Ti₈Zn₂CaO₁₉ (space group P1) was studied in DFT (r2SCAN), where its E_form equals -3.12 eV per atom.

Within DFT (r2SCAN), Ti4Ir2Pd3 (space group C2/m) is found to have a modulus of elasticity in shear of 50.5 GPa, a Young modulus of 139 GPa, a Poisson ratio (ν) of 0.38, a volumetric mass density of 10.9 g/cm³, a bulk modulus of elasticity of 191 GPa and a universal anisotropic index of 2.5.

LiFe(SO4)(OH) (space group P21/c) was studied in r²SCAN+U, where its E_form equals -1.75 eV per atom.

Ba4Ir2CuZn (space group P-6m2) was studied in r²SCAN+rVV10, where its calculated electronic band gap equals 0.00 eV.